First-principles data

Calculations on TeSe$_{2}$ (space group R$\bar{3}$m) (+1% uniaxial strain along [1-100]) with rev-vdW-DF2 yield an average volume per atom of 28.0 A^3/atom.